DFT results

| crystal | system | method | remark | result |
|---|---|---|---|---|
| Si$_{30}$C$_{10}$O$_{55}$H$_{30}$ supercell representing OSG (SiCOH) with 1 terminal methyl per 3 Si | one NO molecule, at the migration bottleneck of one glass model, centred 2.06 Å from the nearest atom before gas insertion, tightest contact 2.42 Å from guest N to host H | r²SCAN+rVV10 | the glass is a bond-switching model; the search can miss sites where the gas takes an electron or reacts; the gas only turns or shifts at the saddle; the top is approximate, as no saddle converged | diffusion jump length λ 0.7 angstrom; maximum net displacement of a glass atom in the jump over the barrier 0.8 angstrom |
| amorphous SiBCN with 8 at.% H (Si$_{28}$B$_{24}$N$_{54}$C$_{8}$H$_{10}$ model) | one H2 molecule, at one supercell's bottleneck, ringed by 4 Si, 3 B and 7 N atoms and centred 1.89 Å from the nearest atom of the empty host, with a closest H–N contact of 1.93 Å | r²SCAN+rVV10 | the glass is a bond-switching model; for the intact gas, which may also react with the glass | diffusion jump length λ 6.3 angstrom; maximum net displacement of a glass atom in the jump over the barrier 0.2 angstrom; E$_{TS}$ − E(shallower site) for that single hop at coarser settings 1.08 eV; energy barrier for that single jump from its lower-energy side at coarser settings 1.12 eV |
| a-Si$_{4}$O$_{5}$N$_{2}$ | one HF molecule, bottleneck of one supercell, Si6N3O3 ring, centered 2.16 Å from the nearest atom of the pristine host, shortest guest–host distance 1.48 Å for H···N | r²SCAN+rVV10 | a learned potential made the glass; for the intact gas, which may also react with the glass | diffusion jump length λ 6.3 angstrom; maximum net displacement of a glass atom in the jump over the barrier 0.1 angstrom; E$_{TS}$ − E(shallower site) for that single hop at coarser settings 0.91 eV; energy barrier for that single jump from its lower-energy side at coarser settings 1.14 eV |
| densified amorphous SiO$_{2}$ network | one HF molecule, at the migration bottleneck of one glass model, inside a ring with 10 Si and 10 O members, centred 1.9 Å from the nearest atom before gas insertion, tightest contact 1.55 Å from guest H to host O | r²SCAN+rVV10 | the glass is a bond-switching model; a lower path may be missing | diffusion jump length λ 4.2 angstrom; maximum net displacement of a glass atom in the jump over the barrier 0.4 angstrom; E$_{TS}$ − E(shallower site) for that single hop at coarser settings 0.41 eV; energy barrier for that single jump from its lower-energy side at coarser settings 0.71 eV |
| porous carbon-doped oxide (SiCOH) with a methyl-to-silicon ratio of 2:3 (Si$_{27}$C$_{18}$O$_{45}$H$_{54}$ supercell) | one Kr atom, at the migration bottleneck of one glass model, centred 2.64 Å from the nearest atom before gas insertion, tightest contact 2.87 Å from guest Kr to host H | r²SCAN+rVV10 | the glass is a bond-switching model; a lower path may be missing; the top is approximate, as no saddle converged | diffusion jump length λ 4.0 angstrom; maximum net displacement of a glass atom in the jump over the barrier 0.3 angstrom; E$_{TS}$ − E(shallower site) for that single hop at coarser settings 0.03 eV; energy barrier for that single jump from its lower-energy side at coarser settings 0.06 eV |
| hydrogenated amorphous silicon carbonitride (a-SiCN:H, 21 at.% H, Si$_{46}$N$_{32}$C$_{26}$H$_{28}$ cell) | one Xe atom, one cell's bottleneck, ring composition 6 Si, 3 C, 3 N, center 1 Å from the nearest unperturbed host atom, shortest guest–host distance 2.07 Å (Xe–H) | r²SCAN+rVV10 | the glass is a bond-switching model | diffusion jump length λ 3.9 angstrom; maximum net displacement of a glass atom in the jump over the barrier 2.8 angstrom; E$_{TS}$ − E(shallower site) for that single hop at coarser settings 1.72 eV; energy barrier for that single jump from its lower-energy side at coarser settings 2.88 eV |
| hydrogen-free a-SiOC containing 9 at.% carbon (Si$_{42}$C$_{10}$O$_{64}$ cell) | one NO molecule, at one supercell's bottleneck, ringed by 10 Si, 1 C and 9 O atoms and centred 2.35 Å from the nearest atom of the empty host, with a closest N–O contact of 2.46 Å | r²SCAN+rVV10 | the glass is a bond-switching model; the search can miss sites where the gas takes an electron or reacts | diffusion jump length λ 5.2 angstrom; maximum net displacement of a glass atom in the jump over the barrier 0.1 angstrom; E$_{TS}$ − E(shallower site) for that single hop at coarser settings 0.57 eV; energy barrier for that single jump from its lower-energy side at coarser settings 0.63 eV |
| borophosphosilicate glass (BPSG) with 3 B and 2 P atoms per 14 Si atoms (Si$_{28}$B$_{6}$P$_{4}$O$_{75}$ cell) | one H2O molecule, migration bottleneck in a single cell, within a ring of 6 Si, 3 B, 1 P and 10 O, nearest atom of the unperturbed glass 1.98 Å from the center, H–O the shortest contact at 1.77 Å | r²SCAN+rVV10 | the glass is a bond-switching model | diffusion jump length λ 3.4 angstrom; maximum net displacement of a glass atom in the jump over the barrier 0.7 angstrom; E$_{TS}$ − E(shallower site) for that single hop at coarser settings 0.47 eV; energy barrier for that single jump from its lower-energy side at coarser settings 0.63 eV |